Simulation summary

Formula & System & Functional & Remark & Result \\
\hline
the first intermediate in the aqueous cleavage of the B-O bond of B(OH)2-OB(OH)2 (a cluster model of B2O3) by HF & 3 further explicit waters, etchant at 1 mol/L, associative path; at this point: adduct & ωB97M-V/SMD//B3LYP-D4 & - & B–O(leaving group) Wiberg bond index 0.75; IAO partial charge of the central B 0.95 e; charge of the departing O atom in the intrinsic atomic orbital basis -0.76 e; WBI(B–F, new bond) 0.68 \\
EI fragmentation GaCl(OH₂) + e⁻ → [H₂O]⁺ + GaCl + 2e⁻ (gas phase) & - & ωB97M-V//ωB97X-D3(BJ) & not checked against measurements & 0 K thermochemical limit for the reaction 12.77 eV \\